Crystal, Case, Method, Remark, Result
reaction Ni(CH2CHCH2)(Cp)* → Ni(CH2CHCH2)* + (Cp)* on Ni-terminated δ-Ni2Si(100) (axes b < a < c), -, optB88-vdW//rev-vdW-DF2, this method puts whole depositions too far uphill, reaction energy with each species adsorbed separately -0.08 eV
PtCl(CO)2* decomposition to PtCl(CO)* + CO* on an Si-terminated PtSi(011) slab with axes labelled so that b < a < c, -, rev-vdW-DF2, this method puts whole depositions too far uphill; a bond is so stretched that an adsorbate may be little more than its pieces, reaction energy with each species adsorbed separately -0.41 eV
amorphous HfO2 surface with an OH density of 6.7 nm⁻², "reaction O-H* + HfCp(NMe2)3 → O-Hf(C5H5)(NMe2)2* + HNMe2 (HfCp(NMe2)3 = (cyclopentadienyl)tris(dimethylamido)hafnium) at a full inhibitor layer of methanethiol (bound by MeSH + OH* → CH3S* + H2O; 3.3 per nm²), cell footprint 1.19 nm²", optB88-vdW//r²SCAN+rVV10, not checked against measurements; a spectator ligand has slipped on or left its metal; one patch of a glass that a learned potential made, "reaction energy with the products still adsorbed, referenced to the separated reactants -0.69 eV"
"cleavage of hydrogen from surface-bound C2H5, with C2H4 and H both staying adsorbed, on tetragonal MoSi2(112) terminated by silicon", -, rev-vdW-DF2, not checked against measurements, reaction energy with each species adsorbed separately 0.30 eV
"bare tetragonal W2N(001), of the β-Mo2N type", "reaction aniline → C6H6N* + H* (by C-H scission, on the surface's metal atoms), cell footprint 1.46 nm²", RPBE//r²SCAN+rVV10, not checked against measurements; its electronic state is in doubt; the slab has a lower form, "energy change from isolated reactants to adsorbed products, surface annealed -1.36 eV"
the reaction Ru(OH)* + H* → Ru* + H2O* on Ru(10-15), -, RPBE//rev-vdW-DF2, this method puts whole depositions too far uphill, reaction energy with each species adsorbed separately 0.58 eV
β-Si3N4(0001) with 6.0 OH and 6.0 NH per nm², "reaction AcOH → OAc* + H* (by O-H scission, opening one of the surface's Si-N bonds; AcOH = acetic acid), 1.50 nm² cell", rev-vdW-DF2//r²SCAN+rVV10, not checked against measurements; the slab has a lower form, "reaction energy with the products still adsorbed, referenced to the separated reactants 0.86 eV"
surface reaction ZnF(ads) → Zn(ads) + F(ads) on Mo(110), -, optB88-vdW//rev-vdW-DF2, this method puts whole depositions too far uphill, reaction energy with each species adsorbed separately -0.31 eV
SiCl2N(CH3)2(a) → SiClN(CH3)2(a) + Cl(a) on NiSi(111)-Ni/Si, -, r²SCAN+rVV10//rev-vdW-DF2, not checked against measurements; the surface itself rearranges, reaction energy with each species adsorbed separately -0.66 eV
otherwise clean Si0.5Ge0.5(001)-2×1 with its in-plane lattice constant fixed to that of Si (strain −2.0%), "reaction SiCl2* → SiCl* + Cl* (decomposition of an adsorbed fragment; the group's Cl moves to a surface Ge atom that is bonded to its site) bridging neighbouring atoms of two dimers in one row (Si and Si), cell cross-section 2.36 nm² parallel to the surface", RPBE//r²SCAN+rVV10, not checked against measurements; one random arrangement of the alloy; the reference surface relaxed to a lower form, energy of reaction 0.33 eV
reaction Ti(N(CH3)2)2CpN* → Ti(N(CH3)2)CpN* + N(CH3)2* on N/Ti-terminated TiN(100), -, r²SCAN+rVV10//rev-vdW-DF2, this method puts whole depositions too far uphill, reaction energy with each species adsorbed separately -0.52 eV
dimerized Ge(100)-(2×1) surface saturated with one H atom per dimer atom, "reaction Ge-H* + GeCl4 → Ge-Cl* + GeHCl3, cell footprint 1.28 nm²", r²SCAN+rVV10, not checked against measurements, "reaction energy with the products still adsorbed, referenced to the separated reactants -0.60 eV; reaction energy from the separated reactants to the separated products -0.25 eV; reaction energy for desorption of the gaseous product 0.34 eV"